C3Se2 [Cmce] by r2SCAN (remark: doubtful: it includes the strain energy of another functional's geometry) => formation energy from the elements 0.78 eV/atom
TiNbMo5 [Fmm2], [010] axis strained uniaxially by +1% by MACE-MPA-0 (machine-learned potential) => energy relative to the unstrained structure 1.062 meV per atom, uniaxial stress σ (positive in tension) 2.112 GPa